When the LaMnSi (001) surface (space group P4/nmm) is calculated with DFT-r2SCAN, the non-dissociative NH3 adsorption energy with the r2SCAN functional is -0.70 eV.